First-principles data

According to DFT-PBEsol, SrLaAg2Pb2 (space group P-3m1) has an E$_{form}$ of -0.5 eV per atom.

According to rSCAN, VPd$_2$Pt (space group P4/mmm, No. 123) (-2.4% biaxial strain in the (100) plane, other dimensions held) has a N(E) within ~0.2 eV of E$_F$ of 0.848 states/eV per atom, an avg. Fermi velocity v$_F$ of 2.946 10⁵ m/s, a spin polarization P close to the Fermi level of 73.16 % and a max. atomic spin moment m$_s$ of 1.567 Bohr magnetons.

At the DFT-r2SCAN level, Mg2Zn2SeS3 (space group C2) shows a density ρ of 3.360 g/cc, a mean nearest-neighbour distance of 2.384 Å, a cell length a of 12.44 Å, a b-axis lattice constant of 5.613 Å, a length of lattice vector c of 5.605 Å and a conventional-cell β of 116.5 deg.

According to B1WC, Y$_2$ZnGeN$_4$ (space group I$\bar{4}$, No. 82) has a computed lowest direct band-gap energy E$_{dir}$ of 3.303 eV.

At the r2SCAN+SOC level, LaRu$_2$Cu$_2$C (space group P4/mmm, No. 123) shows an E$_{form}$ of -0.1 eV per atom.

At the DFT-HSE06 level, CuSi$_2$P$_3$ (space group Imm2, No. 44) (at 9 GPa) shows a computed E$_g$ of 0.2 eV.

At the DFT-r2SCAN level, Zr3V3N4 (space group R32) shows an atomic volume of 12 Å^3/atom.

At the r2SCAN+rVV10+SOC level, Nb$_2$TaIr (space group P4$_2$/mmc, No. 131) shows a N(E) within ~0.2 eV of E$_F$ of 0.530 states/eV per atom.